r²SCAN-D4//ωB97X-D3(BJ) run on the reactant complex of the gas-phase oxidative addition RhCp + H2S → RhHCp(SH), triplet (remark: not checked against measurements) finished: enthalpy change from the free reactants at 298 K = -127.4 kJ/mol
HSE06 (partly with r²SCAN force constants) + T-matrix run on C (Fd-3m), Au on C's site, charge -1, 2 unpaired electrons (remark: not checked against measurements; leaves out scattering by the defect's spin or reorientation; rough, as its spin state depends on the k-points) finished: lowest-lying phonon scattering resonance frequency, phase-shift derived, sharp or broad = 3.2 THz
BEEF-vdW on rev-vdW-DF2 geometries run on adsorbate-free AlN(10-10), ordered monolayer of the thiol C4H10S (R-SH → RS* + H*, R = butyl, H* on a surface anion), grafting density 4.32 molecules/nm², 2 per simulation cell (remark: this kind of calculation missed its lab check; such changes were mostly too negative) finished: surface-dipole contribution to the work function change on coating (vacuum-level step, no band bending) = -0.24 eV
r²SCAN ΔSCF on r²SCAN+rVV10 geometries run on a-SiO2 with OH coverage of 4.1 nm⁻², C atom (in C2H6NSi; bonded to 3 H and N) of the adsorbed product of the step O-SiH(NMe2)2* → O-SiH(NMeCH2)* + HNMe2 (earlier: SiH(NMe2)3 binds at O-H and loses NMe2 as HNMe2), surface concentration Γ = 0.69 nm⁻² (remark: not checked against measurements; one small patch, and a learned potential made the glass; the surface is metastable, as it has a lower form; the product may have lower forms) finished: C 1s CLS (ref.: C bonded to 3 H and N in SiH(NMe2)3 gas) = 0.25 eV
DFT (PBEsol) run on Ar diffusion along the Σ5(210)[001] STGB in fcc Rh (remark: the same calculation in r2SCAN missed its lab check) finished: energy of Ar in the substitutional position above its ground-state configuration there = 0.31 eV, energy of the Ar_Rh–V_Rh pair relative to the most stable Ar state there = 0.00 eV, energy of the Ar interstitial/interstitialcy relative to the lowest-energy Ar configuration there = 1.43 eV
HSE06 ΔSCF run on 4H-SiC with SiO2 films on its polar faces, Si atom (bonded to 3 C at 1.85 to 1.88 Å and 1 P at 2.18 Å; bonded to the added P; 1.4 Å into the 4H-SiC from the interface at the C face (000-1) of 4H-SiC) at a C dangling bond (backed by three Si) with P in place of the C (charge 0; 0.3 Å into the 4H-SiC from the interface at the C face (000-1) of 4H-SiC) in a stack (remark: atoms' shifts narrowly missed their lab check; one small model of the interface; the frozen core made Si's shifts 12% too large in test molecules) finished: Si 2p core-level shift (CLS) referenced to the same atom in the defect-free cell = -0.11 eV
PBEsol + Landauer transport run on P replacing Si at the (101) twin boundary of C54-type TiSi2, solute loading 2.49 atoms nm⁻², a the shortest axis, c the longest (remark: the same calculation in r2SCAN missed its lab check on pure metals' clean boundaries; the solute hardly binds there; the solute's site lies off the boundary plane; may not be converged) finished: ΔRA relative to the clean boundary = 0.2 fΩ m², area-specific resistance = 1.17 fΩ m², average electron reflection coefficient = 42.9 %, area-normalized Landauer conductance = 0.3670 ×10¹⁵ S/m²
binary-encounter-Bethe (BEB) theory on G0W0 levels//ωB97X-D3(BJ) run on gaseous TaF5(py), name: pentafluoro(pyridine)tantalum (remark: not checked against measurements) finished: total electron impact ionisation cross-section at 12 eV = 0.154 Å², total electron impact ionisation cross-section at 15 eV = 1.06 Å², total electron impact ionisation cross-section at 20 eV = 4.86 Å², total electron impact ionisation cross-section at 30 eV = 11.7 Å², total electron impact ionisation cross-section at 50 eV = 18.5 Å², total electron impact ionisation cross-section at 70 eV = 21.0 Å²
RPBE on r²SCAN geometries run on cubic NTi (Fm-3m, no. 225), vacancy-mediated migration of gallium, N sublattice, paired with V_N, rich limits at the elemental references or the onset of spontaneous vacancy formation, other compounds not considered (remark: the same calculation in r2SCAN missed its lab check; diffusion in real samples may be far faster) finished: activation energy for diffusion including vacancy formation in the titanium-rich limit = 2.52 eV, activation energy for diffusion including vacancy formation in the nitrogen-rich limit = 4.29 eV
RPBE on rescaled rev-vdW-DF2 geometries run on H substituting for one Ru atom in the first layer of the Ru(10-11) surface, H at the vacancy edge, cost of creating the vacancy included (remark: the same calculation in rev-vdW-DF2 missed its lab check on pure metals) finished: replacement energy of Ru by H, with ½ H2(g) as the H source and solid Ru as the Ru reservoir = 0.52 eV, segregation energy E_seg with respect to the same type of site at a depth of 4.4 Å (negative if this site is favoured) = -1.97 eV
LAK on r²SCAN geometries run on amorphous ternary oxide containing indium and gallium in a mole ratio of 1 to 1, O atom (bonded to 3 In; 2.47 Å from the defect) at interstitial H (charge -1; as H on metal; nearest metals In at 1.8 Å, In at 2.2 Å, In at 2.5 Å, Ga at 3.0 Å and Ga at 3.2 Å) (remark: such values missed their lab check; a learned potential made the glass; usually not the lowest form at this charge) finished: ¹⁷O quadrupolar coupling constant C_Q = 4.34 MHz
LAK on r²SCAN geometries run on amorphous ternary oxide containing gallium and zinc in a mole ratio of 2 to 1, O atom (bonded to 3 Ga and 1 Zn; to 2 Ga and 1 Zn without the defect; 2.39 Å from the defect) at an O vacancy holding two H (charge 0; as two H on metals; the missing O was bonded to 2 Ga and 2 Zn; nearest metals Zn at 1.7 Å, Ga at 2.0 Å, Ga at 2.2 Å, Zn at 2.4 Å and Zn at 3.5 Å) (remark: such values missed their lab check; a learned potential made the glass) finished: ¹⁷O quadrupolar coupling constant C_Q = 3.14 MHz
harmonic transition-state theory on rev-vdW-DF2 run on elementary step CH3CH2CH2* → CH3CH2CH* + H* at the Si/Ti-terminated (0001) surface of Ti5Si3 (remark: this method missed its lab check on barriers; the program warned about an electronic state; the barrier may be too low, as DFT didn't follow the whole path) finished: log10(k_1/s⁻¹), forward step, T = 200 °C = 4.5, log10(k_1/s⁻¹), forward step, T = 300 °C = 6.1, log10(k_1/s⁻¹), forward step, T = 400 °C = 7.2, log10 of the reverse rate constant in s⁻¹ at 300 °C, per site at unit coverages = -1.8
r²SCAN+rVV10 run on hydroxylated anatase TiO2(001), with 4.7 terminal OH per nm², surface O atom (bonded to 2 Ti, and to Ti of the adsorbate; 1.0 Å below the adsorbate-free surface's top heavy atom) beside the adsorbed product of the step O-H* + TiCl4 → O-TiCl3* + HCl, coverage 0.78 per nm² (remark: the real surface's full reconstruction is left out; the product may have lower forms) finished: smallest bonded O–Ti distance = 1.92 angstrom, longest O-Ti bond distance = 2.06 angstrom, O–Ti(ads) bond length = 1.93 angstrom
harmonic transition-state theory on RPBE//rev-vdW-DF2 run on the reaction SiH4* → SiH3* + H* on Si-terminated IrSi(011) (axes b < a < c) precovered with 2.5 CH2CHCH2 per nm², 1.57 nm² cell (remark: the reactant is unbound in this method, so this means little) finished: log10(k_1/s⁻¹), forward step, T = 200 °C = 4.6, log10(k_1/s⁻¹), forward step, T = 300 °C = 5.6, log10(k_1/s⁻¹), forward step, T = 400 °C = 6.4
optB86b-vdW run on boron phosphide layer on WSSe (S bottom, W middle, Se top) in AbA Ca stacking, stacking sequence read from the bottom up, capital letters denote anions, lattice-matched by strain (remark: not checked against measurements) finished: potential step (top vacuum minus bottom vacuum) = 838.0 mV, interlayer breathing frequency ω_LB in the rigid-layer model = 50.0 1/cm
G0W0@ωB97X-D3(BJ)//ωB97X-D3(BJ) run on gaseous W(CO)4(NMe3), name: tetracarbonyl(trimethylamine)tungsten (remark: not checked against measurements) finished: binding energy of the occupied level numbered 7 from the HOMO, degenerate sets counted once = 14.2 eV, binding energy of the occupied level numbered 8 from the HOMO, degenerate sets counted once = 14.4 eV, binding energy of the occupied level numbered 9 from the HOMO, degenerate sets counted once = 14.7 eV, binding energy of the occupied level numbered 10 from the HOMO, degenerate sets counted once = 15.0 eV, binding energy of the occupied level numbered 11 from the HOMO, degenerate sets counted once = 15.1 eV, binding energy of the occupied level numbered 12 from the HOMO, degenerate sets counted once = 15.2 eV
HSE06 on r²SCAN geometries run on amorphous In-Ga oxide (In:Ga = 1:2), 24 In atoms, defect-free, quenched sample 8 (remark: such values missed their lab check, which had only other elements; a learned potential made the glass) finished: average absolute nuclear quadrupole coupling constant C_Q of ¹¹⁵In across all sites = 220 MHz, ¹¹⁵In QCC C_Q (mean magnitude over the 14 atoms with an oxygen coordination number of 5) = 192 MHz, ¹¹⁵In QCC C_Q (mean magnitude over the 9 atoms with an oxygen coordination number of 6) = 255 MHz
r²SCAN+rVV10 run on t-Hf0.5Zr0.5O2 (112) slab in vacuum (P42/nmc, 8 cation layers), Miller indices referred to a 3.6 × 3.6 × 5.2 Å cell, alternating Hf and Zr planes, 1 O replaced by NH per 37 Å² cell on each surface (remark: not checked against measurements; it may have no barrier to the lower form; only metastable) finished: effective coordination number (ECoN) of cation layer 1, counted from the surface (average of the two surfaces) = 5.3, effective coordination number (ECoN) of cation layer 2, counted from the surface (average of the two surfaces) = 6.25, effective coordination number (ECoN) of cation layer 3, counted from the surface (average of the two surfaces) = 6.85, effective coordination number (ECoN) of cation layer 4, counted from the surface (average of the two surfaces) = 6.4
RPBE on r²SCAN geometries run on MoSi2 (I4/mmm), Sb on Mo's site, rich limits set by the pure elements or spontaneous vacancies, ignoring other compounds (remark: not checked against measurements; may not be converged with the cell's size) finished: defect formation energy of dissolved Sb, Mo-rich chemical potentials, bulk Sb reference = 6.84 eV, defect formation energy of dissolved Sb, Si-rich chemical potentials, bulk Sb reference = 5.46 eV
r²SCAN on HSE06 geometries run on α-Al2O3 (R-3c, no. 167), complex formed by nitrogen at the oxygen position and zinc at the aluminum position, charge +1, spin 1/2, about C1 symmetry, nucleus: O with 4 Al at 1.85 to 2.01 Å, 2.59 Å from the atom with the most spin (remark: this charge is never the stable one) finished: oxygen-17 quadrupole coupling constant (QCC) = 1.98 MHz, spin-up minus spin-down electron count in the atom's Voronoi cell = 0.050 electrons
HISS run on β-N4Si3 (P6_3/m, no. 176), complex formed by boron at the silicon position and a vacant nitrogen site, on N bonded to 3 Si at 1.73 Å on average, magnetization 0 μB per cell at charge +2 and 1 μB per cell at charge +1 (remark: one charge is never the lowest (negative U)) finished: total mass-weighted distortion ΔQ (+2/+1) = 3.94 amu^½ Å, maximum ionic displacement between the +2 and +1 charge states = 0.50 angstrom
DFT (PBEsol) run on Hf0.5Zr0.5O2 in the polar orthorhombic Pca2_1 structure with Gd replacing 6.25% and Si replacing 3.12% of the cations, charge-balanced by vacancies on 1.56% of the O sites, cell and ions relaxed to zero stress, single Zr15Hf14Gd2SiO63 SQS cell, single-domain state, 1 along the long axis, 3 along P measured from the fluorite phase (remark: not checked against measurements) finished: elastic stiffness coefficient c44 (Voigt notation) = 68 GPa, elastic stiffness coefficient c55 (Voigt notation) = 65 GPa, elastic stiffness coefficient c66 (Voigt notation) = 102 GPa
optB88-vdW//rev-vdW-DF2 run on elementary step SiH2I* → SiHI* + H* at the Co/Si-terminated (110) surface of CoSi2 (remark: not checked against measurements) finished: Δ_rE for separately adsorbed species = 0.09 eV
r²SCAN+rVV10 run on unpassivated Co(0001) surface, reaction OMe* → H2C=O* + H* (ligand's decomposition on a metal; following MeOH → OMe* + H), surface supercell of 0.84 nm² finished: activation energy E_a = 0.93 eV, reverse activation energy = 0.33 eV
a collision-limit estimate on ωB97M-V//PBE0-D3(BJ) run on gas-phase reaction Os(PF3)5 → Os(PF3)4 + PF3 (remark: not checked against measurements) finished: log10 of the upper-bound first-order rate constant (s⁻¹) in the high-pressure limit at 300 °C = -0.2, log10 of the upper-bound first-order rate constant (s⁻¹) in the high-pressure limit at 400 °C = 2.7
r2SCAN meta-GGA run on amorphous ternary oxide containing indium and gallium in a mole ratio of 1 to 5, O atom (bonded to 4 Ga; 3.89 Å from the defect) at interstitial H (charge -1; as H on metal; nearest metals Ga at 1.6 Å, Ga at 1.7 Å, Ga at 2.7 Å, Ga at 3.1 Å and Ga at 3.1 Å) (remark: such values missed their lab check; a learned potential made the glass; usually not the lowest form at this charge; the sign means little, as η is near 1) finished: ¹⁷O quadrupolar coupling constant C_Q = -3.19 MHz, asymmetry parameter η of the electric field gradient tensor = 0.94
transition-state theory on RPBE with PBEsol's prefactor run on one Cu adatom at the triangular-microfaceted B step of the Zr(0001) surface (remark: the same calculation in r2SCAN+rVV10 missed its lab check on barriers; the program warned about an electronic state; the slab's magnetism may be an artefact) finished: single-path hop rate of a step-attached adatom along the step foot at 25 °C = 1.8e+08 s⁻¹, single-path hop rate of a step-attached adatom along the step foot at 100 °C = 1.2e+09 s⁻¹, single-path hop rate of a step-attached adatom along the step foot at 250 °C = 9.3e+09 s⁻¹, single-path hop rate of a step-attached adatom along the step foot at 400 °C = 3e+10 s⁻¹
PBEsol ΔSCF on r²SCAN+rVV10 geometries run on hydroxyl-covered m-HfO2(-111) with terminal OH at 2.3/nm², bridging OH at 2.3/nm² and H2O at 2.3/nm², Mo atom (bonded to 6 C) of intact adsorbed Mo(CO)6, surface concentration Γ = 0.76 nm⁻² (remark: its lab check passed, but had no case like this; its calibration, in a metal, may not carry over; less sure for a transition metal in a compound) finished: BE(Mo 3d5/2) relative to E_vac of the surface prior to adsorption (single-line experimental calibration) = 234.28 eV
RPBE ΔSCF on r²SCAN+rVV10 geometries run on uncovered (111) face of iridium, C atom (in C2CoNO3; bonded to O and Co, and to Ir of the surface) of reacted Co(CO)3(NO) (split into C2CoNO3 (on Ir) and CO (on Ir)), surface concentration Γ = 0.98 nm⁻² (remark: not checked against measurements; other products may be lower) finished: C 1s BE shift (adsorbate-free surface WF added, ref. C bound to O and Co in Co(CO)3(NO) gas) = -2.70 eV
r²SCAN+rVV10 run on SiMe4 adsorbed on a free monolayer of WSe2, molecular adsorption, coverage 0.66 nm⁻² finished: net Bader charge of the adsorbate = -0.01 e, adsorbate-induced shift of the vacuum level = -0.05 eV
HSE06 hybrid DFT run on wurtzite GaN, complex formed by boron at the gallium position and iron at the gallium position, charge -1, spin 2, about C1 symmetry, nucleus: Fe with 4 N at 2.04 to 2.08 Å, part of the defect and with the most spin (remark: transition-metal guests' couplings missed their lab check; the orbital term is left out, and may be large) finished: ⁵⁷Fe Fermi contact coupling = -14.5 MHz, axial component T of the ⁵⁷Fe hyperfine tensor (A∥ = a_iso + 2T) = -5.43 MHz